DFT results

Crystal & Symmetry & Case & Theory & Atomic volume [A^3/atom] \\
\hline
Sn3SiGe4 & R3 & +2% biaxial strain in the (0001) plane & MACE-MPA-0 (machine-learned potential) & 25.7 \\